Simulation summary

- ilmenite sodium antimonate in R-3: diffusion Monte Carlo on cohesion (with LDA's fixed nodes) diffusion Monte Carlo cohesive energy 4.30 eV/atom
- Mg2PdAg in P4/mmm: r²SCAN elastic shear modulus 31 GPa, Young's modulus E 84 GPa